At the WC level, Al5PSb3As (Cm) shows a hole conductivity effective mass (directional harmonic mean) of 0.318 m_0 and an excess enthalpy over a mechanical mixture of Imm2 Al5PAs4 and Imm2 Al5PSb4 of 10.54 meV per atom.
At the TASK level, Sr2Ag2ZrS5 (C2/m) shows a hole conductivity effective mass (directional harmonic mean) of 0.643 m_0.
According to DFT (r2SCAN), Ca6HfSe6S2 (I4/mmm) has a hole conductivity effective mass (directional harmonic mean) of 0.591 m_0, a modulus of rigidity (Hill average) of 32.70 GPa, a Young's modulus (Voigt–Reuss–Hill average) of 80.01 GPa, an excess enthalpy over a mechanical mixture of Fm-3m Ca6HfS8 and Fm-3m Ca6HfSe8 of 8.328 meV per atom, a Voigt-Reuss-Hill Poisson ratio ν_VRH of 0.224 and an isotropic aggregate V_P of 4.796 km/s.
According to DFT-PBEsol, Cd2BiSbO6 (R3) has a hole conductivity effective mass (directional harmonic mean) of 2.200 m_0, a modulus of rigidity (Hill average) of 38.58 GPa, a Young's modulus (Voigt–Reuss–Hill average) of 104.4 GPa, an elastic modulus C11 of 216.1 GPa, an elastic modulus C12 of 129.5 GPa and an elastic modulus C13 of 77.06 GPa.
According to DFT (r2SCAN), AgBO2 (I-42d) (remark: doubtful) has a hole conductivity effective mass (directional harmonic mean) of 2.294 m_0.
According to hybrid DFT (HSE06), K4Ag3AuC8 (Fmmm) (remark: doubtful) has a hole conductivity effective mass (directional harmonic mean) of 1.014 m_0.
At the r2SCAN+rVV10 level, PbSnSTe (Cm) shows a hole conductivity effective mass (directional harmonic mean) of 0.153 m_0.
At the DFT (r2SCAN) level, LiTl2GaF6 (P-3m1) (remark: doubtful) shows a hole conductivity effective mass (directional harmonic mean) of 1.673 m_0.